{"formula": "α-cristobalite SiO2(101) with 4.9 single silanols per nm²", "case": "reaction O-AlEt2* + H2 → O-AlHEt* + C2H6 (co-reactant's ligand exchange; following O-H* + AlEt3 → O-AlEt2* + C2H6; the grafted Al is bonded to one O and one OH of the surface), 1.63 nm² cell", "xc": "HSE06-D3(BJ)//r2SCAN+rVV10 with a CCSD(T) cluster correction", "remark": "not checked against measurements; includes a rearrangement after desorption", "gaseous product desorption energy [eV]": -0.40}
{"formula": "β-Si3N4(0001) with 6.0 Si-H and 6.0 NH per nm²", "case": "etch step (*N)2(*NH)SiH + HF(g) + NH3(g) → (*N)(*NH)SiHF + *NH + NH3(g) (HF breaking the Si-N back bond (to *N), with NH3 as the proton's relay), 1.50 nm² cell", "xc": "RPBE//r2SCAN+rVV10", "remark": "not checked against measurements; a better way to the gas may need less", "desorption energy of the gas-phase product [eV]": 0.07}
{"formula": "amorphous Al₂O₃ surface bearing 7.2 OH per square nanometre", "case": "etch step *Al + *OH + HI(g) → *Al-I + H2O(g) (HI turning OH into H2O), 1.11 nm² cell", "xc": "r2SCAN+rVV10", "remark": "not checked against measurements; a better way to the gas may need less; one patch of a glass that a learned potential made; other bonds change too; the surface is metastable, as it has a lower form", "E_des of the gaseous product [eV]": 0.66}
{"formula": "otherwise adsorbate-free AlN(101̄0) surface", "case": "reaction Ga(CH3)3(g) + NH2* → NH(Ga(CH3)2)* + CH4(g) (exchange with a surface group; the two bonds swap partners) at a surface Al atom, a neighbouring N bears H, 1.23 nm² cell", "xc": "HSE06-D3(BJ)//r2SCAN+rVV10", "remark": "not checked against measurements; includes a rearrangement after desorption; other bonds change too; the reference surface relaxed to a lower form; the surface rearranged as it relaxed", "product desorption energy [eV]": -0.28}